We ran r2SCAN on r2SCAN+rVV10 geometries on a freestanding (011)-oriented HfO2 thin film 8 cation layers thick, cut from the ferroelectric orthorhombic Pca2_1 phase (P ∥ c, 3 NH3(ads) per face, 37 Å² cell) (remark: not checked against measurements; includes the effect of the field from its faces' net charge) and found that its surface excess energy per unit area relative to the parent crystal and gaseous NH3 at 0 K, averaged over both sides is 0.556 J/m² and its relative energy (references: bulk monoclinic P21/c and free NH3, 0 K) is 222.8 meV per cation.
When As on Sn's site in free-standing monolayer 1T-SnS2 is calculated with r2SCAN+rVV10 (remark: such values missed their lab check), the donor level (+1/0) above E_v is 0.52 eV, the donor level (+1/0) below E_c is 1.44 eV, the vacuum-referenced (+1/0) charge transition level is -6.60 eV, the acceptor level (0/−1) above E_v is 1.27 eV, the acceptor level (0/−1) below E_c is 0.69 eV and the vacuum-referenced (0/-1) charge transition level is -5.85 eV.
When Ta(NH3)Br4_ad on N-term. ε-TaN(10-11) is calculated with r2SCAN+rVV10//rev-vdW-DF2 (remark: the same calculation in rev-vdW-DF2 missed its lab check; some starts fell apart, so it may be short-lived), the reaction energy to form it from solid tantalum and gaseous HBr, NH3 and H2 is -9.21 eV.
When a surface Ti atom (bonded to 5 N and H; 0.1 Å below the adsorbate-free surface's top heavy atom) beside intact adsorbed SiHCl3 on clean TiN(100) slab (adsorption density 0.86 nm⁻²) is calculated with PBEsol ΔSCF on r2SCAN+rVV10 geometries (remark: its lab check passed, but had no case like this; at best metastable, as a reacted form is lower), the Ti 2p3/2 chemical shift referenced to the substrate's own Ti 2p3/2 line is -0.04 eV.
We ran transition-state theory on r2SCAN+rVV10 on the etch step (*Si)3Si(OH) + HF(g) → (*Si)3SiF + H2O(g) (HF replacing OH) on Si(111), with one OH on each top Si atom (1.15 nm² surface cell) (remark: this method missed its lab check on barriers) and found that its log10(rate/s⁻¹) per free site, from the gas at 1 Torr and 250 °C is 1.1, its log10(rate/s⁻¹) per free site, from the gas at 1 Torr and 600 °C is 1.4, its log10 k (k in s⁻¹) at 25 °C, starting from the adsorbed state is -1.6, its log10 k (k in s⁻¹) at 250 °C, starting from the adsorbed state is 4.4 and its log10 k (k in s⁻¹) at 600 °C, starting from the adsorbed state is 7.6.
When a parallel bilayer of H-MoTe2 in AbA BcB stacking (under a vertical pressure of 0.5 GPa, sites lettered from the bottom, anions in capitals) is calculated with optB86b-vdW (remark: not checked against measurements), the Δφ (electrostatic potential in vacuum, above minus below) is -64.5 mV, the rigid-layer shear mode frequency is 17.7 1/cm, the wavenumber of the rigid-layer breathing mode is 27.2 1/cm, the energy splitting of the two highest occupied bands at K is 76 meV and the average electrostatic potential at the top-layer atoms relative to the bottom-layer atoms is -60.5 mV.
When Be_{B} in h-BN is calculated with HSE06 hybrid DFT (remark: a further charge may be stable; not checked against measurements), the max. stable charge state q is 0.00 e and the lowest value of q among the stable charge states is -1 e.
We ran r2SCAN ΔSCF on r2SCAN+rVV10 geometries on a surface O atom (bonded to H and Si, and to Si of the adsorbate; donating an H bond to O; 0.1 Å below the adsorbate-free surface's top heavy atom) beside intact adsorbed SiF2 on amorphous SiO2 with 4.1 OH per nm² (coverage 0.69 per nm²) (remark: its lab check passed, but had no case like this; one small patch, and a learned potential made the glass; the surface is metastable, as it has a lower form; at best metastable, as a reacted form is lower) and found that its BE(O 1s) relative to E_vac of the surface prior to adsorption (single-line experimental calibration) is 538.87 eV, its O 1s chemical shift referenced to the substrate's own O 1s line is 0.66 eV, its O 1s core-level shift excluding final-state screening, relative to the same line of the substrate is 0.61 eV and its O 1s core-level shift from the substrate line (final-state part only) is 0.05 eV.
We ran r2SCAN meta-GGA on wz-Al0.67Sc0.33N:Ca,Si with 2.08% Ca and 2.08% Si as percentages of all cation sites (fully relaxed Al30Sc16SiCaN48 supercell, one special quasi-random structure) (remark: not checked against measurements) and found that its lattice parameter a is 3.273 angstrom and its lattice parameter c is 5.024 angstrom.
We ran r2SCAN meta-GGA on an In atom (bonded to 6 O; 3.67 Å from the defect) at an O vacancy holding one H (charge +1; as H on metal; the missing O was bonded to 3 In and 1 Zn; nearest metals In at 2.1 Å, In at 2.3 Å, Zn at 2.4 Å, In at 2.7 Å and Zn at 3.1 Å) in amorphous 4:2:3 indium-gallium-zinc oxide (remark: not checked against measurements; a learned potential made the glass; without the cell's charged background, about 0.2 eV higher per unit of positive charge; with the core hole its sign may differ) and found that its initial-state ΔBE(In 1s) vs. the In mean in the defect-free film is -0.18 eV and its initial-state indium 1s core-electron binding energy minus that of the same atom without the defect is 0.17 eV.
When a Zn atom (with a share of the trapped electrons; neighbours O at 1.91 and 2.03 Å; nearest metal Ga at 2.51 Å; 1.72 Å from the defect) at an O vacancy (charge 0; the missing O was bonded to 2 In, 1 Ga and 1 Zn; nearest metals Ga at 1.6 Å, Zn at 1.7 Å, In at 2.5 Å, In at 3.2 Å and Ga at 3.8 Å) in low-density non-crystalline InGaZnO4 (mass density 5.24 g/cm³) is calculated with HSE06 on r2SCAN geometries (remark: such values missed their lab check; a learned potential made the glass), the ⁶⁷Zn C_Q is 41.2 MHz and the asymmetry parameter η of the electric field gradient tensor is 0.56.
When diffusion of the Si vacancy in bulk B20 CoSi is calculated with r2SCAN meta-GGA (remark: this method missed its lab check; not relaxed in its magnetic state), the diffusion barrier is 1.07 eV.
When the reaction MoN(PF3)2* → Mo(PF3)2* + N* on Mo/N-terminated β-Mo2N(001) is calculated with rev-vdW-DF2 (remark: this method missed its lab check), the E_a from the adsorbed reactant is 0.46 eV.
We ran LC-ωPBE-D3(BJ)/SMD//B3LYP-D4 on the aqueous cleavage of the In-O bond of In(OH)2(H2O)-OGa(OH)2(H2O) (a cluster model of an oxide of In, Ga, Zn or Sn, such as IGZO or ITO) by HF with H3O⁺ (3 further explicit waters, etchant at 1 mol/L, its parts already together, a path on which the metal first binds the new group) (remark: this method missed its lab check; the change with temperature is unreliable; the metal has fewer neighbors than in many solids, so may react far more easily than its film; the metal may hold too few waters; ωB97M-V's barriers on metals are below measured ones; forms with a further bridge, which can be much lower, were left out) and found that its per-bond log10 TST rate (rate in s⁻¹) for 1 M preassociated etchant at T = 80 °C is 4.9.
When O_{i} in RuSi [Pm-3m] (most stable configuration, O chemical potential from H2O (reactant) and H2 (product)) is calculated with RPBE on rescaled r2SCAN geometries (remark: not checked against measurements), the solution energy without ZPE correction is 4.36 eV and the solution energy E_sol with r²SCAN ZPE is 4.14 eV.
When H atom loss from the rearranged gas-phase MoH2⁺ ion to give MoH⁺ is calculated with ωB97M-V//ωB97X-D3(BJ) (remark: not checked against measurements), the dissociation energy at 0 K is 2.93 eV.
When dissociation of adsorbed CH3CH2CHC into CH3CHCHC* and H* on Si-terminated t-WSi2(112) (tetragonal) is calculated with harmonic transition-state theory on RPBE//rev-vdW-DF2, the log₁₀ of the forward rate constant k_f (s⁻¹) at 200 °C is 10.6, the log₁₀ of the forward rate constant k_f (s⁻¹) at 300 °C is 11.1, the log₁₀ of the forward rate constant k_f (s⁻¹) at 400 °C is 11.4 and the log10 of the reverse reaction rate per site in s⁻¹ at unit coverages and 300 °C is 4.6.
When Co diffusing by the vacancy mechanism in RuAl [Pm-3m] (Al sublattice, paired with V_Al, rich limits at the elemental references or the onset of spontaneous vacancy formation, other compounds not considered) is calculated with r2SCAN meta-GGA (remark: this method missed its lab check; an upper bound; the vacancy wasn't relaxed in its final electronic state; diffusion in real samples may be far faster), the Ru-rich activation energy for diffusion via equilibrium vacancies is 5.90 eV and the Al-rich activation energy for diffusion via equilibrium vacancies is 7.32 eV.
When a Mo atom (in ClMoO2; bonded to 2 O and Cl, and to O of the surface) of reacted MoO2Cl2 (split into ClMoO2 (on O and Ru) and Cl (on Ru)) on Ru(0001)-p(2×2)-O (θ = 1/4, hcp sites) (adsorption density 0.99 nm⁻²) is calculated with r2SCAN ΔSCF on r2SCAN+rVV10 geometries (remark: not checked against measurements; other products may be lower; less sure for a transition metal in a compound), the Mo 3d5/2 XPS chemical shift vs. Mo bonded to 2 O and 2 Cl in MoO2Cl2 vapor with the adsorbate-free surface's work function added is -4.48 eV, the ΔE_B(Mo 3d5/2), initial-state part (vs. Mo bound to 2 O and 2 Cl in gas-phase MoO2Cl2, adsorbate-free surface WF added) is -0.54 eV and the final-state (screening) part of the Mo 3d5/2 shift (relative to Mo bonded to 2 O and 2 Cl in gaseous MoO2Cl2, after adding the adsorbate-free surface's work function) is -3.94 eV.
When a Ga atom (neighbours O at 1.84, 1.84, 1.86 and 1.88 Å; nearest metal Ga at 3.01 Å; 4.28 Å from the defect) at interstitial H (charge 0; as H on metal; nearest metals Zn at 1.8 Å, Zn at 2.3 Å, Ga at 2.5 Å, Ga at 2.9 Å and Ga at 3.1 Å) in amorphous Ga-Zn oxide (Ga:Zn = 5:1) is calculated with r2SCAN meta-GGA (remark: a learned potential made the glass; this form is never the stable one in HSE06), the site-projected s spin magnetisation (PAW sphere) is 0.002 electrons, the p-orbital spin population in the atom's PAW sphere is 0.004 electrons and the d-projected spin population within the atomic PAW sphere is 0.001 electrons.
We ran RPBE on r2SCAN+rVV10 geometries on a shorted metal-ferroelectric-metal structure of Pca2_1 HfO2(111) with W-terminated WN(0001) as top and bottom electrodes (t_FE = 6 cation layers, WN (NiAs type) strained to the FE, abrupt interfaces, single domain, P referenced to Fm-3m fluorite) (remark: the same calculation in r2SCAN+rVV10 missed its lab check; the electrode is strained by up to 5.0%; includes any change in the interface's bonding) and found that its electron barrier with polarization pointing away from the electrode minus that with it pointing toward the electrode is -0.67 eV.
When the gas-phase dissociation NHCl2 → NCl2 + H is calculated with PBE0-D3(BJ)//ωB97X-D3(BJ) (remark: not checked against measurements), the BDE(0 K) is 3.18 eV.
We ran HSE06 hybrid DFT on Re_Zr in free-standing monolayer 1T-ZrS2 (remark: the defect holds the carrier little better than the perfect sheet does; such values missed their lab check) and found that its double donor level (+2/+1) above E_v is 0.00 eV, its double donor level (+2/+1) below E_c is 2.05 eV and its vacuum-referenced (+2/+1) charge transition level is -7.11 eV.
We ran r2SCAN+rVV10//rev-vdW-DF2 on the elementary step CH3CH* + * → CH3* + CH* on Si-terminated Mo3Si(110) (remark: the same calculation in rev-vdW-DF2 missed its lab check) and found that its E_a from the adsorbed reactant is 1.40 eV.
We ran ωB97M-V/SMD//B3LYP-D4 on the intermediate in the aqueous cleavage of the In-O bond of In(OH)F(H2O)-OIn(OH)2(H2O) (a cluster model of In2O3) by HF with H3O⁺ (3 further explicit waters, etchant at 1 mol/L, its parts already together, a path on which the metal first binds the new group; at this point: with the bond whole and a new group other than water on the metal) and found that its Wiberg bond index of the In–O bond to the leaving group is 0.36, its IAO charge on the central In atom is 1.65 e and its leaving O atom charge (IAO) is -0.87 e.
We ran ωB97M-V/C-PCM//B3LYP-D4 on the aqueous reaction H3PO4 + Si(OH)3(NHSi(OH)3) → Si(OH)3(NH2) + Si(OH)3(OP(O)(OH)2) (un-ionized molecules at 1 M in pure water, without explicit solvation) (remark: checked against only a few measurements) and found that its Gibbs free energy of reaction at 25 °C is -38.4 kJ/mol.
We ran r2SCAN meta-GGA on an isolated 1.86 nm thick (100) slab of Au [Fm-3m] (d = 9 ML, current parallel to [011], T = 300 K) (remark: not checked against measurements) and found that its ballistic conductance per unit width is 20.6 G₀/nm, its ballistic conductance normalised to cross-sectional area is 0.859 ×10¹⁵ S/m², its (G_bal/A)/(G_bal/A)_bulk is 0.952 and its bulk-normalized conductivity (CRTA, same τ as bulk) is 0.893.
When the V_{Si}-V_{C} complex in 4H-SiC (4H polytype, charge +1, spin 3/2, on the hexagonal site of C and the hexagonal site of Si, about C3v symmetry, nucleus: C with 3 Si at 1.84 to 1.85 Å, with the most spin, mean of 3 alike) is calculated with DD-PBE0 on HSE06 geometries (remark: a state with opposed spins is lower; not HSE06's ground state), the isotropic ¹³C hyperfine coupling constant is 32.4 MHz, the anisotropic ¹³C HFC A_aniso (A∥ = A_iso + 2A_aniso) is 20.9 MHz and the net spin within the atom's Voronoi cell is 0.745 electrons.
We ran r2SCAN+rVV10 on the reaction C4H4N* + H* → pyrrole at a full inhibitor layer of pyrrole (bound by pyrrole + OH* → C4H4N* + H2O; 2.7 per nm²) on amorphous Al2O3 with 7.2×10¹⁴ OH/cm² (1.11 nm² supercell) (remark: one patch of a glass that a learned potential made; the slab has a lower form) and found that its d_TS(H–N) of the bond formed in the reaction is 1.30 angstrom, its d_TS(O–H) of the bond cleaved in the reaction is 1.20 angstrom, its d_TS(N–Al) of the bond cleaved in the reaction is 2.20 angstrom, its lower bound on the imaginary frequency of the transition state is 949 1/cm and its zero-point energy (ZPE) correction to the activation barrier is -0.13 eV.
When Ir(CH3C(O)CC(CH3)O)(CO)2 adsorbed on Ir(111) is calculated with RPBE//rev-vdW-DF2 (remark: the same calculation in rev-vdW-DF2 missed its lab check), the reaction energy to form it from solid iridium and gaseous CH4, H2O and H2 is 10.09 eV.
When a Zn atom (bonded to 5 O at 1.95 to 2.23 Å) in amorphous 1:3:6 indium-gallium-zinc oxide (melt-quench model no. 2, without defects) is calculated with r2SCAN meta-GGA (remark: such values missed their lab check; a learned potential made the glass), the ⁶⁷Zn C_Q is 15.1 MHz and the asymmetry parameter η of the electric field gradient tensor is 0.61.
When NF3 on F- and NH-terminated β-Si3N4(0001) (6.0 and 6.0 per nm², respectively) (not dissociated, surface concentration 0.67E14 cm-2) is calculated with RPBE-D3//r2SCAN+rVV10 (remark: not checked against measurements), the E_ads (negative for stable adsorption) is -0.13 eV.